Simulation summary

| crystal | space group | theory | magnetic moment [μB/atom] |
|---|---|---|---|
| monoclinic MnPb2SrCl8 | No. 10 | r²SCAN+U+rVV10 | 0.00 |